First-principles data

| crystal | space group | system | method | remark | result |
|---|---|---|---|---|---|
| gas-phase reaction AuCl(C2H4) → AuCl + C2H4 | - | - | CCSD(T)//PBE0-D3(BJ) | - | BDE_298 196.4 kJ/mol |
| regular Si-Ge bond near the interface of SiO2 on Ge(001) | - | 0.2 Å into the amorphous SiO2 from interface 2, total charge 0, reaction: Si-Ge + H2 → Si-H + H-Ge | HISS | one path at one site in one model; the reactants have a lower arrangement; not checked against measurements | forward energy barrier 2.33 eV; energy of reaction (final minus initial state) 0.80 eV |
| the gas-phase protolysis Rh(C2H4)2Cp + HCl → Rh(C2H4)2Cl + CpH | - | - | PW6B95-D3(BJ)//ωB97X-D3(BJ) | the same calculation in ωB97M-V missed its lab check on activation energies; a lower saddle may exist | activation enthalpy at 298 K relative to the separated reactants on the singlet surface 93.6 kJ/mol |
| Ru(10$\bar{1}$5) with an adlayer of Al atoms | - | 1.35 nm² surface supercell | RPBE//rev-vdW-DF2 | not checked against measurements | integral formation energy per adsorbate at 0.7 nm⁻², Al(s) reference -1.61 eV; integral formation energy per adsorbate at 3.0 nm⁻², Al(s) reference -1.64 eV; integral formation energy per adsorbate at 5.9 nm⁻², Al(s) reference -1.63 eV; integral formation energy per adsorbate at 11.8 nm⁻², Al(s) reference -1.37 eV; integral formation energy per adsorbate at 14.8 nm⁻², Al(s) reference -1.13 eV; integral formation energy per adsorbate at 17.7 nm⁻², Al(s) reference -0.93 eV |
| gas-phase negative ion formation via e⁻ + HfOCl$_{2}$ → HfOCl + Cl⁻ | - | - | B2GP-PLYP-D3(BJ)//ωB97X-D3(BJ) | not checked against measurements | thermochemical onset at 0 K 1.43 eV |
| amorphous SiCN:H dielectric whose H atomic fraction is 39% (represented by Si$_{36}$N$_{22}$C$_{28}$H$_{54}$) | - | reaction Si-H + NH3 → Si-NH2 + H2 of one molecule with one Si-H bond, avg. over 3 typical bond sites | PBE0-D3(BJ) on r²SCAN+rVV10 geometries | the same calculation in r2SCAN+rVV10 missed its lab check on reaction energies; the glass is a bond-switching model; at some sites it includes a lasting rearrangement of the glass | energy change on reaction (starting from the free gas and the empty glass, by-product lost to the gas phase, negative if energetically favoured) -0.34 eV |
| the gas-phase dissociative electron attachment e⁻ + Ni(dmap)2 → Ni(dmap) + dmap⁻ | - | dmap: 1-dimethylamino-2-propoxo | PBE0-D3(BJ)//ωB97X-D3(BJ) | not checked against measurements | thermochemical onset at 0 K 2.62 eV |
| LiSn | #10 | r2SCAN-optimized geometry with lattice parameters b < a < c | PBEsol + Boltzmann transport with a constant relaxation time | the same calculation in r2SCAN missed its lab check on Hall coefficients for a constant mean free path; so anisotropic that a polycrystal's value can lie far from the mean | direction-averaged ordinary low-field Hall coefficient R$_{H}$ at 295 K (negative for electrons) 0.627 ×10⁻¹⁰ m³/C |
| a free-standing (101) film of 8 cation layers cut from polar orthorhombic (Pca21) ZrO2 | - | polar axis c, with 3 NH3 taken up on each face per 37 Å² cell | r²SCAN+rVV10 | not checked against measurements; includes the effect of the field from its faces' net charge; it may have no barrier to the lower form; only metastable | surface excess energy per unit area relative to the parent crystal and gaseous NH$_{3}$ at 0 K, averaged over both sides 0.652 J m-2; excess energy over the bulk monoclinic (P21/c) polymorph and free NH$_{3}$ molecules at 0 K 223.4 meV per cation; reaction energy per NH$_{3}$ taken up by the bare film (negative if exothermic) -1.150 eV; energy relative to the most stable structure found for this film 53 meV per cation |
| adsorbate-free Ta(110) surface | - | ordered monolayer of the phosphonic acid C6H7O3P (R-PO(OH)2 → RPO3H* + ½ H2, R = phenyl) | optB88-vdW on rev-vdW-DF2 geometries | not checked against measurements; a small difference, which magnifies errors | differential reaction energy per molecule from 3.72 to 4.35 molecules/nm² (negative = favorable) -3.6 eV |
| amorphous InGaZnO4 of low density (4.75 g/cm³) | - | O atom (bonded to 1 In, 1 Ga and 1 Zn; 3.94 Å from the defect) at an O vacancy holding one H (charge +1; as H on metal; the missing O was bonded to 1 In, 2 Ga and 1 Zn; nearest metals Ga at 1.9 Å, Ga at 2.2 Å, In at 2.3 Å, Zn at 2.5 Å and Ga at 3.0 Å) | r2SCAN | not checked against measurements; a learned potential made the glass; without the cell's charged background, about 0.2 eV higher per unit of positive charge; with the core hole its sign may differ | initial-state O 1s core-level binding energy shift relative to the O average in the defect-free film -0.07 eV; initial-state O 1s core-level shift (CLS) from the same atom's binding energy in the pristine structure 0.05 eV |
| zirconium impurity at the CSL Σ3 (111)[1$\bar{1}$0] symmetric tilt boundary in face-centred cubic copper | - | one solute per 0.66 nm² of boundary area | PBEsol | only its sign in r2SCAN was checked against measurements | solute-induced change in the work of separation per solute atom in the Rice-Wang model, lowest-energy site on either fracture surface (negative = embrittling) -0.37 eV |
| SiN(CH$_{3}$)$_{2}$* → N(CH$_{3}$)$_{2}$* + Si* on the Co/Si-terminated CoSi(100) surface | - | - | r²SCAN+rVV10//rev-vdW-DF2 | the same calculation in rev-vdW-DF2 missed its lab check; no saddle was found on the path; the slab's lower magnetic state isn't used | barrier along the proposed path, relative to the adsorbed reactant 0.29 eV |
| a-MoO$_{3}$ with 4.1 OH/nm² (Mo native oxide model) | - | reaction O-H* + Hf(NMe2)4 → O-Hf(NMe2)3* + HNMe2 (Hf(NMe2)4 = tetrakis(dimethylamido)hafnium) at a full inhibitor layer of ethanol (bound by EtOH + OH* → C2H5O* + H2O; 3.4 per nm²), less one molecule per cell,, 1.46 nm² surface unit cell | HSE06-D3(BJ)//r²SCAN+rVV10 | not checked against measurements; a structure isn't fully relaxed; from a constrained structure, not a true saddle; its electronic state is in doubt; may be too low, as electrons probably enter the slab's coarsely sampled conduction band; one patch of a glass that a learned potential made; the true top may be higher | transition-state energy relative to the separated reactants -2.01 eV; transition-state energy relative to the adsorbed state 0.26 eV |
| third intermediate in the aqueous cleavage of the Zr-O bond of Zr(OH)3-OSi(OH)3 (a cluster model of a silicate of Zr) by HF2⁻ | - | 3 further explicit waters, etchant at 1 mol/L, a path on which the metal first binds the new group; at this point: with the bond whole and a new group other than water on the metal | ωB97M-V/SMD//B3LYP-D4 | - | Zr(central)–O(leaving) Wiberg index 0.27; IAO charge on the central Zr atom 1.75 e; partial charge on the leaving oxygen from intrinsic atomic orbital analysis -0.87 e |
| complex of MoClF$_{4}$ with SiH$_{2}$ClF formed when MoF$_{5}$ and SiH$_{2}$Cl$_{2}$ exchange ligands in the gas phase | - | doublet spin state | ωB97X-D3(BJ) | - | r(Si–F) for the bond made in the reaction 1.65 angstrom; Mayer bond order of the new Si–F bond made by the reaction 0.85 |
| α-alumina | #167 | Al interstitial (Al$_{\mathrm{i}}$), charge -2, spin 1/2, about C3 symmetry, nucleus: O with 3 Al at 1.75 to 1.80 Å, 2.96 Å from the atom with the most spin, mean of 3 alike | HSE06 | the state is in doubt | smallest-magnitude principal value of the ¹⁷O hyperfine tensor -33.7 MHz; oxygen-17 hyperfine interaction tensor eigenvalue with the middle absolute value -34.0 MHz; largest-magnitude principal value of the ¹⁷O hyperfine tensor -55.1 MHz; core-polarization contribution to the ¹⁷O isotropic hyperfine coupling constant 4.93 MHz |
| an O vacancy holding one H in amorphous Ga-Zn oxide (Ga:Zn = 1:2) | - | charge -1, with H bonded to Ga at 1.54 Å, and 2.68 Å from the nearest O | r2SCAN | a learned potential made the glass; this method's wavenumbers just missed their lab check | highest harmonic wavenumber of H 2015 cm^-1; net Bader charge of H -0.42 e |
| dehydrated amorphous SiO$_{2}$ surface exposing strained silicon atoms and bearing 1.4 free OH groups per square nanometer | - | surface Si atom (bonded to 3 O, and to O of the adsorbate; 1.3 Å below the adsorbate-free surface's top heavy atom) beside reacted SiPh(OMe)3 (split into C8H11O2Si (on O) and CH3O (on Si)), adsorbed at a surface density of 0.69 × 10¹⁴ per cm² | r²SCAN ΔSCF on r²SCAN+rVV10 geometries | its lab check passed, but had no case like this; one small patch, and a learned potential made the glass; the surface is metastable, as it has a lower form; other products may be lower | Si 2p3/2 binding energy (referenced to the vacuum level of the adsorbate-free surface, calibrated to one measured line) 108.42 eV; ΔE$_{B}$(Si 2p3/2) relative to the substrate line -0.39 eV; Si 2p3/2 BE shift from the substrate line (initial-state part only) -0.47 eV; final-state contribution to the Si 2p3/2 core-level shift relative to the substrate peak 0.08 eV |
| gaseous Nb(OiPr)5 | - | - | PBE0-D3(BJ) | - | shortest centre–ligand Nb–O bond length 1.891 angstrom; r$_{max}$(Nb–O), central atom to ligand 1.918 angstrom; intrinsic atomic orbital charge on the central Nb 1.79 e; q$_{Bader}$(Nb), central atom 2.86 e |
| OH- and NH-terminated β-Si$_{3}$N$_{4}$(0001) (6.0 OH/nm², 6.0 NH/nm²) | - | reaction Ru(PhEt)(Et-chd) → Ru(PhEt)* + Et-chd (Ru(PhEt)(Et-chd) = (1-ethyl-1,4-cyclohexadiene)(ethylbenzene)ruthenium), lateral cell area 1.50 nm², under 10 Pa of gas | transition-state theory on HSE06-D3(BJ)//r²SCAN+rVV10 | r2SCAN+rVV10 missed its lab check on sticking probabilities; a lower path may exist; from a constrained structure, not a true saddle; the slab has a lower form; with estimated vibrations | common logarithm of the net per-site reaction rate in s⁻¹ at 150 °C, competition from other reactions ignored -24.4; common logarithm of the net per-site reaction rate in s⁻¹ at 250 °C, competition from other reactions ignored -20.1; common logarithm of the net per-site reaction rate in s⁻¹ at 350 °C, competition from other reactions ignored -17.2; common logarithm of the net per-site reaction rate in s⁻¹ at 450 °C, competition from other reactions ignored -15.1 |
| Rh(111): N$_{2}$* → 2 N* | - | - | rev-vdW-DF2 | this method missed its lab check | activation barrier relative to the adsorbed reactant 2.19 eV; E$_{a}$,app (from the gas-phase reactant) 1.55 eV |
| near-interface Si dangling bond with two Si and one Ge back-bonds in the HfO$_{2}$/SiO$_{2}$/Si-strained Si$_{0.75}$Ge$_{0.25}$(001) stack | - | 0.4 Å into the Si0.75Ge0.25 from interface 1, the upper (001) face of Si0.75Ge0.25 against SiO2, total charge +1, reaction: Si-H + H on an anion → bare Si + H2 | r2SCAN | one path at one site in one model; the reactants have a lower arrangement; only H's modes are counted; the same calculation in HSE06 missed its lab check | zero-point vibrational energy (ZPVE) correction to the forward barrier height, with H -0.161 eV; ZPE(TS) − ZPE(initial state), D isotope -0.114 eV; ΔZPE of the reverse barrier with hydrogen 0.018 eV; ZPVE correction to the reverse reaction barrier with D 0.013 eV; ZPE correction to the reaction energy (H) -0.179 eV; zero-point energy contribution to ΔE of reaction, with deuterium -0.127 eV |
| gaseous CoCl2(PH3) | - | name: dichloro(phosphine)cobalt | ωB97M-V without VV10//ωB97X-D3(BJ) | not checked against measurements | static electronic polarizability (α$_{xx}$ + α$_{yy}$ + α$_{zz}$)/3 12.5 Å³ |
| reaction Al(N(CH3)2)2(Me-amd)* → Al(N(CH3)2)(Me-amd)* + N(CH3)2* on Al-terminated RuAl(100) | - | Me-amd: N,N'-dimethylacetamidinate | harmonic transition-state theory on RPBE//rev-vdW-DF2 | - | log10 of the forward rate constant in s⁻¹ at 200 °C 5.5; log10 of the forward rate constant in s⁻¹ at 300 °C 7.0; log10 of the forward rate constant in s⁻¹ at 400 °C 8.0; log10 of the reverse reaction rate per site in s⁻¹ at unit coverages and 300 °C 8.9; log10 of the reaction probability per incident gas molecule at 300 °C -12.1 |
| the gas-phase reaction Nb(NEtMe)5 → Nb(NEtMe)4 + NEtMe | - | - | ωB97M-V//PBE0-D3(BJ) | not checked against measurements | BDE_298 205.2 kJ/mol; Gibbs free energy of reaction at 298 K and 1 bar 131 kJ/mol; Gibbs free energy of reaction at 500 K and 1 bar 82 kJ/mol; Gibbs free energy of reaction at 700 K and 1 bar 36 kJ/mol |
| Mo$_{80}$C$_{20}$ as a non-crystalline solid | - | quenched from the melt, no thermal motion | r²SCAN + Kubo-Greenwood on PBEsol geometries | this method missed its lab check on glasses; a learned potential made the glass | ρ$_{0}$ 122 μΩ cm |
| gaseous indium tribromide (InBr3) | - | Br atom (bonded to In; one of 3 alike), isolated-molecule calculation | HSE06 ΔSCF on r²SCAN+rVV10 geometries | its lab check passed, but lacked some of these elements | Br 3d5/2 binding energy (referenced to the vacuum level, calibrated to one measured line) 76.07 eV; ΔBE(Br 3d5/2) vs. Br bonded to H in HBr(g) -1.29 eV |
| unsupported 7-cation-layer (101) slab cleaved from ferroelectric o-Hf$_{0.5}$Zr$_{0.5}$O$_{2}$ (Pca21) | - | polar axis: c, ordering: alternate Hf and Zr planes, adsorbates: none | one-shot HSE06 on r²SCAN+rVV10 orbitals and geometries | this method missed its lab check; the k-mesh can miss a band edge | ionisation energy from the bulk band edge (polarisation's positive face) 6.42 eV; E$_{vac}$ − E$_{VBM}$(bulk) at the negative polar surface 8.33 eV |
| Ni_4 cluster supported on a WSe$_{2}$ monolayer | - | before reaction with the surface | HSE06+D3(BJ)//r²SCAN+rVV10 | the same calculation in r2SCAN+rVV10 missed its lab check; rests on an intact structure that is metastable against reacting with the surface; the flat form isn't level | energy of the heaped or upright form less the flat-lying form -0.31 eV |
| H-terminated Si(111) | - | reaction H* + H* → H2(g) (recombinative desorption) at two neighbouring top atoms (Si-H and Ge-H), surface cell area 1.15 nm² | r²SCAN+rVV10 | - | zero-point correction to the activation barrier -0.10 eV; ΔE$_{ZPE}$ of the reaction, with the products at infinite separation -0.15 eV |
| transition state of the gas-phase ligand exchange Ru(EtCp)2 + Al(CH3)3 → Ru(EtCp)(CH3) + Al(EtCp)(CH3)2 | - | singlet PES, step 2/2 | ωB97X-D3(BJ) | - | Ru-C bond length (bond that breaks during the reaction) 2.26 angstrom; Mayer bond order of the Ru–C bond broken in the reaction 0.62; Al-C bond length (bond that breaks during the reaction) 3.31 angstrom; Mayer bond order of the Al–C bond broken in the reaction 0.04; r(Ru–C) for the bond made in the reaction 2.06 angstrom; Mayer bond order of the new Ru–C bond made by the reaction 1.02 |